compound  space group  system  functional  result
Nb<sub>2</sub>SnMoS<sub>8</sub>  -  2D form, uniaxially strained by +3.2% along a shortest lattice vector  RPBE  work function 5.84 eV
TiNbCN  R3m, No. 160  -  MACE-MPA-0 (machine-learned potential)  mean atomic volume 10.4 Å3/atom